Calculated properties

crystal; space group; case; theory; energy gap Eg of the band structure used, at the HSE06+SOC level [eV]
Cu2MgSnS4; Pmn21, no. 31; temperature: 300, bands: hse06, carriers: holes, doping: 19; r²SCAN's bands fitted to HSE06's (with spin-orbit coupling); 1.54